Computed values

KInSTe [Pmm2]; PET-OMAD-S (machine-learned potential); V/N: 36 Å³/atom
LaYAlGaO6 [R3], +3% biaxial strain in the (0001) plane; GW (G₀W₀@PBE); theoretical lowest direct band-gap energy E_dir: 5.472 eV
Ba2ZrPbO6 [P4/mmm]; GGA-PBEsol; V/N: 15 Å³/atom
B6N5P [Cm]; rev-vdW-DF2; V/N: 11 Å³/atom